First-principles data

r²SCAN run on Mg2Pt5Ge (Pbam) finished: volume-specific absorption cross-section σ_abs/V of a small sphere in H₂O (400–700 nm) = 13 μm²/μm³, volume-specific absorption cross-section σ_abs/V of a small sphere in H₂O (700–1350 nm) = 2.4 μm²/μm³
r²SCAN run on ScCrRu4Ga2 (P4/mmm) finished: volume-specific absorption cross-section σ_abs/V of a small sphere in H₂O (400–700 nm) = 9.4 μm²/μm³, volume-specific absorption cross-section σ_abs/V of a small sphere in H₂O (700–1350 nm) = 3.0 μm²/μm³
r²SCAN run on ZnFe7 (Fm-3m, cubic) finished: volume-specific absorption cross-section σ_abs/V of a small sphere in H₂O (400–700 nm) = 18 μm²/μm³, volume-specific absorption cross-section σ_abs/V of a small sphere in H₂O (700–1350 nm) = 4.7 μm²/μm³
r²SCAN run on In2Cu3PdZr2 (P-4m2, tetragonal) finished: volume-specific absorption cross-section σ_abs/V of a small sphere in H₂O (400–700 nm) = 14 μm²/μm³, volume-specific absorption cross-section σ_abs/V of a small sphere in H₂O (700–1350 nm) = 6.3 μm²/μm³
r²SCAN run on AlZn2Pt2PdZr3 (Amm2, orthorhombic) finished: volume-specific absorption cross-section σ_abs/V of a small sphere in H₂O (400–700 nm) = 14 μm²/μm³, volume-specific absorption cross-section σ_abs/V of a small sphere in H₂O (700–1350 nm) = 4.9 μm²/μm³
r²SCAN run on PtTi3C (R-3c, rhombohedral) finished: volume-specific absorption cross-section σ_abs/V of a small sphere in H₂O (400–700 nm) = 11 μm²/μm³, volume-specific absorption cross-section σ_abs/V of a small sphere in H₂O (700–1350 nm) = 5.7 μm²/μm³
r²SCAN run on Zn3Pt2 (C2/m, monoclinic) finished: volume-specific absorption cross-section σ_abs/V of a small sphere in H₂O (400–700 nm) = 21 μm²/μm³, volume-specific absorption cross-section σ_abs/V of a small sphere in H₂O (700–1350 nm) = 5.7 μm²/μm³
r²SCAN run on Ca3Pd2Ag7 (R-3m) finished: volume-specific absorption cross-section σ_abs/V of a small sphere in H₂O (400–700 nm) = 35 μm²/μm³, volume-specific absorption cross-section σ_abs/V of a small sphere in H₂O (700–1350 nm) = 3.7 μm²/μm³
r²SCAN run on AuNdAs2 (Pnma, orthorhombic) finished: volume-specific absorption cross-section σ_abs/V of a small sphere in H₂O (400–700 nm) = 10 μm²/μm³, volume-specific absorption cross-section σ_abs/V of a small sphere in H₂O (700–1350 nm) = 3.4 μm²/μm³
r²SCAN run on LaCaSr2O4 (P2/m, monoclinic) finished: volume-specific absorption cross-section σ_abs/V of a small sphere in H₂O (400–700 nm) = 7.1 μm²/μm³, volume-specific absorption cross-section σ_abs/V of a small sphere in H₂O (700–1350 nm) = 44 μm²/μm³
r²SCAN run on Zn6Ni6Y (Immm, orthorhombic) finished: volume-specific absorption cross-section σ_abs/V of a small sphere in H₂O (400–700 nm) = 18 μm²/μm³, volume-specific absorption cross-section σ_abs/V of a small sphere in H₂O (700–1350 nm) = 3.8 μm²/μm³
r²SCAN run on Zn2Ag3Y (P63/mmc, hexagonal) finished: volume-specific absorption cross-section σ_abs/V of a small sphere in H₂O (400–700 nm) = 28 μm²/μm³, volume-specific absorption cross-section σ_abs/V of a small sphere in H₂O (700–1350 nm) = 3.0 μm²/μm³
r²SCAN run on Zn8MgSc2 (Immm, orthorhombic) finished: volume-specific absorption cross-section σ_abs/V of a small sphere in H₂O (400–700 nm) = 14 μm²/μm³, volume-specific absorption cross-section σ_abs/V of a small sphere in H₂O (700–1350 nm) = 3.7 μm²/μm³
r²SCAN run on Sc6NiSe5 (C2/m, monoclinic) finished: volume-specific absorption cross-section σ_abs/V of a small sphere in H₂O (400–700 nm) = 14 μm²/μm³, volume-specific absorption cross-section σ_abs/V of a small sphere in H₂O (700–1350 nm) = 8.9 μm²/μm³
r²SCAN run on Zn4AgCa2Si3 (P-4m2, tetragonal) finished: volume-specific absorption cross-section σ_abs/V of a small sphere in H₂O (400–700 nm) = 11 μm²/μm³, volume-specific absorption cross-section σ_abs/V of a small sphere in H₂O (700–1350 nm) = 8.2 μm²/μm³
r2SCAN+U run on VO2Te (C2/m) finished: volume-specific absorption cross-section σ_abs/V of a small sphere in H₂O (400–700 nm) = 28 μm²/μm³, volume-specific absorption cross-section σ_abs/V of a small sphere in H₂O (700–1350 nm) = 4.2 μm²/μm³
r²SCAN run on Sn2Cu5S7 (C2, monoclinic) finished: volume-specific absorption cross-section σ_abs/V of a small sphere in H₂O (400–700 nm) = 11 μm²/μm³, volume-specific absorption cross-section σ_abs/V of a small sphere in H₂O (700–1350 nm) = 5.3 μm²/μm³
r²SCAN run on Cu8Pd3Y (P3m1, trigonal) finished: volume-specific absorption cross-section σ_abs/V of a small sphere in H₂O (400–700 nm) = 17 μm²/μm³, volume-specific absorption cross-section σ_abs/V of a small sphere in H₂O (700–1350 nm) = 5.0 μm²/μm³
r²SCAN run on IrV2N (R3m, rhombohedral) finished: volume-specific absorption cross-section σ_abs/V of a small sphere in H₂O (400–700 nm) = 8.1 μm²/μm³, volume-specific absorption cross-section σ_abs/V of a small sphere in H₂O (700–1350 nm) = 3.3 μm²/μm³
r²SCAN run on IrNi3Hf4 (Pmm2, orthorhombic) finished: volume-specific absorption cross-section σ_abs/V of a small sphere in H₂O (400–700 nm) = 15 μm²/μm³, volume-specific absorption cross-section σ_abs/V of a small sphere in H₂O (700–1350 nm) = 5.0 μm²/μm³
r²SCAN run on AlTi4Ge6Si (I-4m2, tetragonal) finished: volume-specific absorption cross-section σ_abs/V of a small sphere in H₂O (400–700 nm) = 9.2 μm²/μm³, volume-specific absorption cross-section σ_abs/V of a small sphere in H₂O (700–1350 nm) = 3.6 μm²/μm³
r²SCAN run on Heusler InPd2Mg finished: volume-specific absorption cross-section σ_abs/V of a small sphere in H₂O (400–700 nm) = 40 μm²/μm³, volume-specific absorption cross-section σ_abs/V of a small sphere in H₂O (700–1350 nm) = 1.4 μm²/μm³
r2SCAN+rVV10 run on Sn5SbSe4 (I4/m, tetragonal) finished: volume-specific absorption cross-section σ_abs/V of a small sphere in H₂O (400–700 nm) = 9.2 μm²/μm³, volume-specific absorption cross-section σ_abs/V of a small sphere in H₂O (700–1350 nm) = 2.7 μm²/μm³
r²SCAN run on CrTi2Si6 (C222, orthorhombic) finished: volume-specific absorption cross-section σ_abs/V of a small sphere in H₂O (400–700 nm) = 8.4 μm²/μm³, volume-specific absorption cross-section σ_abs/V of a small sphere in H₂O (700–1350 nm) = 4.6 μm²/μm³
r²SCAN run on BaCuZn3 (Cmcm) finished: volume-specific absorption cross-section σ_abs/V of a small sphere in H₂O (400–700 nm) = 17 μm²/μm³, volume-specific absorption cross-section σ_abs/V of a small sphere in H₂O (700–1350 nm) = 4.4 μm²/μm³
r²SCAN run on V12RhSi3 (Pmmm) finished: volume-specific absorption cross-section σ_abs/V of a small sphere in H₂O (400–700 nm) = 11 μm²/μm³, volume-specific absorption cross-section σ_abs/V of a small sphere in H₂O (700–1350 nm) = 3.0 μm²/μm³
r²SCAN run on HfTaGe (Pnma) finished: volume-specific absorption cross-section σ_abs/V of a small sphere in H₂O (400–700 nm) = 13 μm²/μm³, volume-specific absorption cross-section σ_abs/V of a small sphere in H₂O (700–1350 nm) = 5.0 μm²/μm³
r²SCAN run on Ta2Ni (Fmmm) finished: volume-specific absorption cross-section σ_abs/V of a small sphere in H₂O (400–700 nm) = 16 μm²/μm³, volume-specific absorption cross-section σ_abs/V of a small sphere in H₂O (700–1350 nm) = 3.5 μm²/μm³
r²SCAN run on Al5Si (Cmmm, orthorhombic) finished: volume-specific absorption cross-section σ_abs/V of a small sphere in H₂O (400–700 nm) = 2.9 μm²/μm³, volume-specific absorption cross-section σ_abs/V of a small sphere in H₂O (700–1350 nm) = 0.82 μm²/μm³
r²SCAN run on ZrPd6In5 (Immm) finished: volume-specific absorption cross-section σ_abs/V of a small sphere in H₂O (400–700 nm) = 20 μm²/μm³, volume-specific absorption cross-section σ_abs/V of a small sphere in H₂O (700–1350 nm) = 5.0 μm²/μm³
r²SCAN run on Ru5MoNb6 (Immm, orthorhombic) finished: volume-specific absorption cross-section σ_abs/V of a small sphere in H₂O (400–700 nm) = 7.4 μm²/μm³, volume-specific absorption cross-section σ_abs/V of a small sphere in H₂O (700–1350 nm) = 4.1 μm²/μm³
r²SCAN run on Sn4PtNiCa2 (Amm2, orthorhombic) finished: volume-specific absorption cross-section σ_abs/V of a small sphere in H₂O (400–700 nm) = 15 μm²/μm³, volume-specific absorption cross-section σ_abs/V of a small sphere in H₂O (700–1350 nm) = 6.7 μm²/μm³